DFT results

* NaAlPH [P63mc], at 2.5 GPa: r2SCAN ε(0) 8.6
* rhombohedral MgZn2In2O6 [R3m, #160], (11-20) plane strained biaxially by -2%: r2SCAN ε(0) 12.0
* tetragonal Li2HgBr4 [P-42m, #111]: r²SCAN+D3(BJ)-ATM ε(0) 7.4
* triclinic RbCdYBr5Cl [P1, #1], ε_[001] = -1%, uniaxial: r2SCAN ε(0) 6.7